First-principles data

With HSE06, we obtain for W5Ru3 (space group Cmmm) a mean density of states in a window of roughly ±0.2 eV centred on E_F of 0.344 states/eV per atom, a VRH shear modulus G of 149.9 GPa, a VRH Young's modulus of 389.8 GPa, a Hill-averaged Poisson ratio of 0.300, an aggregate compressional wave velocity V_P of 5.572 km s⁻¹ and a polycrystalline shear wave velocity of 2.976 km s⁻¹.